crystal  system  theory  remark  result
α-cristobalite SiO2(101) surface with a single-silanol density of 4.9 nm⁻²  reaction O-Hf(C5H5)(NMe2)2* + H2S → O-Hf(C5H5)(NMe2)(SH)* + HNMe2 (co-reactant's ligand exchange; following O-H* + HfCp(NMe2)3 → O-Hf(C5H5)(NMe2)2* + HNMe2; the grafted Hf is bonded to one O of the surface), lateral cell area of 1.63 nm²  transition-state theory on rev-vdW-DF2//r2SCAN+rVV10  r2SCAN+rVV10 missed its lab check on barriers; a lower path may exist  log₁₀ of the first-order rate constant for reaction from the adsorbed state, in s⁻¹, at 300 °C 7.3; log₁₀ of the first-order rate constant for reaction from the adsorbed state, in s⁻¹, at 400 °C 8.1
otherwise H-covered Si(001)-2×1, with its top two layers of Ge  reaction Cl* + H* → HCl(g) (recombinative desorption) at neighbouring atoms of two dimers in one row (Ge-Cl and Ge-H), 2.36 nm² cell  transition-state theory on RPBE//r2SCAN+rVV10  r2SCAN+rVV10 missed its lab check on barriers; the products lie above the transition state; the saddle may be that of another motion  log k (base 10, s⁻¹), 400 °C 1.7; log k (base 10, s⁻¹), 600 °C 4.7; log k (base 10, s⁻¹), 800 °C 6.5; log k (base 10, s⁻¹), 1000 °C 7.8